Compound, Space group, Theory, Electronic DOS in a window of about ±0.2 eV centered on the Fermi energy [states/eV per atom]
AgZr2Y2, I4/mmm, HSE, 1.083